Simulation summary

We ran HSE06+D3 on IBr3 (P-1) (at 3 GPa) and found that its distance from I to its farthest first-shell neighbor is 2.892 Å and its volume strain εV is -21.77 %. We ran HSE06 on K2SI3Br3 (No. 42) (+1.6% biaxial strain parallel to (001)) and found that its distance from I to its farthest first-shell neighbor is 2.702 Å. When C14H12F12I2N2 (P-1) is calculated with r²SCAN+D3(BJ), the distance from I to its farthest first-shell neighbor is 2.170 Å. When CdGeI4 (No. 12) (at 6 gigapascals) is calculated with r²SCAN+rVV10, the distance from I to its farthest first-shell neighbor is 2.926 Å and the volume strain εV is -16.59 %.